First-principles data

* Na2H4BO4Cl (P4/nmm), Br substituting for Cl, 1 in 4: r²SCAN+rVV10 substitution energy E_sub 0.51 eV
* ordered Sc0.5Ga0.25Al0.25N (Pm), cadmium replacing gallium, 1 in 4: r²SCAN substitution energy E_sub 3.42 eV
* CdAl4P4Se (R3m), neutral aluminum vacancy (site 4 of 4), 40-atom cell: HSE (remark: doubtful) total magnetization of the cell 0.500 μ_B, largest atomic spin magnetic moment 0.090 μ_B
* ordered In0.5Ga0.5S (Cm), 2D sheet, 2 layers: HSE06+D3 cleavage energy 0.27 J m-2
* Zn3Ga2Ge3N8 (P-4), neutral Ge vacancy (site 2 of 2), 32-atom cell: GGA-PBEsol (remark: doubtful: the moment doesn't fit the electron count, so bands are partly filled on this k-mesh) total magnetization of the cell 2.913 μ_B, largest atomic spin magnetic moment 0.428 μ_B
* A15 Nb3Ge, iridium replacing germanium, 12.5% Ir: GGA-PBEsol density of states within about 0.4 eV of the Fermi energy 0.956 states/eV per atom
* YHf4Ru5 (P4/mmm), (101) face, 12.7 Å film: HSE (remark: doubtful: it includes the strain energy of another functional's geometry) surface formation energy 2.71 J m-2
* Ni2InBi (P-6m2), neutral bismuth vacancy (site 1 of 2), 36-atom cell, from the pure elements: vdW-DF3-opt1 (remark: doubtful: it includes the strain energy of another functional's geometry) ΔE_f 1.97 eV